When the reaction O-H* + Hf(MeCp)2Me(OMe) → O-Hf(MeCp)2(OMe)* + CH4 (Hf(MeCp)2Me(OMe) = methoxo(methyl)bis(methylcyclopentadienyl)hafnium) at a full inhibitor layer of butylphosphonic acid (bound by BuPO3H2 + OH* → PC4H10O3* + H2O; 3.3 per nm²), less one molecule per cell, on amorphous HfO$_{2}$ with 6.7 OH per 100 Å² of surface (1.19 nm² periodic slab model) is calculated with rev-vdW-DF2//r²SCAN+rVV10 (remark: not checked against measurements; a product has no bond to the surface, and might desorb; a surface atom is drawn up, over an unknown barrier; one patch of a glass that a learned potential made; the separated products may be too high), the reaction energy (from the separated reactants to the separated products) is -1.75 eV.
When the reaction Ni(CH2CHCH2)(Cp)* → Ni(CH2CHCH)(Cp)* + H* on Al/Ni-terminated NiAl(110) is calculated with rev-vdW-DF2 (remark: this method missed its lab check), the activation barrier from the adsorbed reactant is 0.97 eV and the energy of the transition state relative to the gas-phase reactant is 0.36 eV.
We ran rev-vdW-DF2 on CH$_{2}$CCH adsorbed on the W (110) facet and found that its net Bader charge on the adsorbate is -1.36 e, its work function change on adsorption (one adsorbate per 1.14 nm²) is -0.29 eV and its highest harmonic wavenumber of the adsorbate is 3068 cm-1.
We ran HSE06 ΔSCF on r²SCAN+rVV10 geometries on a surface N atom (bonded to H and Si, and to Ru of the adsorbate; accepting an H bond from N; 0.1 Å above the adsorbate-free surface's top heavy atom) beside the adsorbed product of the step N-H* + RuCp2 → N-Ru(C5H5)* + CpH on (0001) surface of β-Si$_{3}$N$_{4}$ with NH$_{2}$ and NH coverages of 6.0 and 6.0 nm⁻² (adsorbate coverage of 0.67 per nm²) (remark: its lab check passed, but had no case like this; the product may have lower forms) and found that its core-level N 1s binding energy (from the vacuum level of the adsorbate-free surface, calibrated to one measured line) is 400.62 eV and its core-level N 1s binding-energy shift (relative to the substrate's own line) is 0.18 eV.
We ran r²SCAN+rVV10 on initially clean, siloxane-terminated α-quartz SiO$_{2}$(0001) with 7.0 O/nm² replaced by F (2 F per O) (in-plane supercell area: 1.44 nm2) (remark: a rebuilt layer, which a real surface needn't reach) and found that its mean Bader charge (added F bonded to 1 Si) is -0.86 e and its mean F-Si bond length (added F bonded to 1 Si) is 1.568 Å.
We ran r²SCAN + transition-state theory with r²SCAN vibrations on the point defect $\mathrm{Ti_{i}}$ in titanium disilicide (TiSi$_{2}$) (space group Fddd, orthorhombic) (axes labelled so that c > b > a) (remark: this method missed its lab check on diffusion in compounds) and found that its log10 of the defect's own diffusion coefficient in cm²/s at 300 °C (along c) is -10.3.
We ran harmonic transition-state theory on RPBE//rev-vdW-DF2 on Ru(CO)$_{3}$* → Ru(CO)$_{2}$* + CO* on Ru(0001) (remark: only an estimate, as no saddle converged) and found that its log10 of the forward rate constant in s⁻¹ (200 °C) is 10.4, its log10 of the forward rate constant in s⁻¹ (300 °C) is 10.9, its log10 of the forward rate constant in s⁻¹ (400 °C) is 11.2 and its log10 of the backward rate constant in s⁻¹ (300 °C, per site at unit coverages) is 10.1.
We ran LAK on r²SCAN geometries on a Ga atom (bonded to 5 O; to 4 O without the defect; 3.82 Å from the defect) at interstitial H (charge -1; as a hydroxyl; nearest metals Ga at 2.4 Å, In at 2.5 Å, In at 2.8 Å, Ga at 2.9 Å and Ga at 3.0 Å) in In-Ga-O in the amorphous phase (In:Ga at. ratio 1:2) (remark: such values missed their lab check; a learned potential made the glass; it may ionize in a larger cell; metals trap two of the electrons, and in HSE06 such forms are almost never as stable as charge +1) and found that its quadrupole coupling C_Q of ⁷¹Ga is -25.1 MHz.
We ran rev-vdW-DF2//r²SCAN+rVV10 on the etch step (*Ge)(*Si)(*SiH)SiF + HF(g) → (*Ge)(*Si)SiF2 + *SiH2 (HF breaking the Si-Si dimer bond; Ge in place of one of the site's Si neighbours) on Si(100)(2×1)-H, one H atop each dimer atom (in-plane supercell area: 1.18 nm2) (remark: not checked against measurements) and found that its adsorption energy before reaction (negative if bound) is -0.34 eV and its reaction energy (from the separated reactants to the product) is -1.43 eV.
We ran r²SCAN+rVV10 on a perovskite cell of 8 BaTiO$_{3}$ units with 2 of its titanium atoms replaced by zirconium (single quasirandom supercell with Cm symmetry at zero stress) (remark: not checked against measurements) and found that its mean bond length of Ba is 2.867 Å, its shortest bond of Ba is 2.766 Å, its effective coordination number of Ba is 11.8, its largest displacement of Ba from its ideal site is 0.14 Å, its mean bond length of Zr is 2.085 Å and its shortest bond of Zr is 2.045 Å.
When a Zn atom (neighbours O at 1.93, 1.93, 2.15 and 2.27 Å; H at 1.80 Å; nearest metal Zn at 2.96 Å; 1.8 Å from the defect) at interstitial H (charge 0; as H on metal; nearest metals Zn at 1.8 Å, Zn at 1.8 Å, Zn at 2.5 Å, Zn at 2.6 Å and Ga at 2.8 Å) in InGaZnO$_{4}$ in a low-density amorphous state at 5.53 g/cm³ is calculated with DFT (r2SCAN) (remark: a learned potential made the glass; the structure isn't a minimum in HSE06; this form is never the stable one in HSE06), the net s spin on the atom (in its PAW sphere) is -0.005 electrons, the net p spin on the atom (in its PAW sphere) is 0.018 electrons and the net d spin on the atom (in its PAW sphere) is 0.045 electrons.
When the reaction O-H* + HfCpCl3 → O-HfCl3* + CpH (HfCpCl3 = trichloro(cyclopentadienyl)hafnium) on amorphous Al$_{2}$O$_{3}$ with 7.2 OH per 100 Å² of surface (1.11 nm² periodic slab model) is calculated with r²SCAN+rVV10 (remark: this method missed its lab check on barriers; a higher saddle may lie on the way; includes a surface proton's move; one patch of a glass that a learned potential made; other bonds change too; the slab has a lower form), the activation barrier (from the adsorbed state) is 1.16 eV.
When the isolated neutral Ne–Y diatomic system (lowest-energy electronic solution found, head-on encounter, energy as E$_{CM}$) is calculated with scalar-relativistic CCSD(T) (remark: not checked against measurements; less sure, as one determinant describes the pair poorly), the distance of closest approach (at 100 eV) is 0.908 Å.
We ran DFT (r2SCAN) on Sn impurity at the bcc-Mo Σ19(116)[1$\bar{1}$0] STGB (1 solute atom per 0.61 nm²) (remark: not checked against measurements) and found that its free-surface segregation energy from a substitutional site in bulk Mo (negative if bound) (solute left where the cleavage finds it) is -2.32 eV.
We ran RPBE on Al at the Σ17(410)[001] STGB in fcc Cu (1 solute atom per 0.79 nm²) (remark: only its sign in r2SCAN was checked against measurements) and found that its Rice-Wang change in the work of separation per solute atom (negative if embrittling) (solute left where the cleavage finds it) is 0.14 eV.
When SrAuIn (space group Pnma) (r2SCAN structure, axes b < a < c) is calculated with DFT (r2SCAN), the product ρλ of resistivity and mean free path (constant mean free path, along a) is 35.7 ×10⁻¹⁶ Ω m², the product ρλ of resistivity and mean free path (constant mean free path, along b) is 22.7 ×10⁻¹⁶ Ω m², the product ρλ of resistivity and mean free path (constant mean free path, along c) is 23.4 ×10⁻¹⁶ Ω m² and the product ρλ of resistivity and mean free path (constant mean free path, from the conductivity's mean over directions) is 26.2 ×10⁻¹⁶ Ω m².